DFT results

[LAK on r2SCAN geometries] amorphous-phase InGaZnO4, O atom (bonded to 2 In, 1 Ga and 1 Zn; to 3 In, 1 Ga and 1 Zn without the defect; 2.87 Å from the defect) at an O vacancy (charge 0; the missing O was bonded to 3 In and 1 Ga; nearest metals In at 1.8 Å, In at 2.0 Å, In at 2.2 Å, Ga at 2.4 Å and Ga at 3.3 Å) (remark: such values missed their lab check; a learned potential made the glass): C_Q(¹⁷O) = 1.23 MHz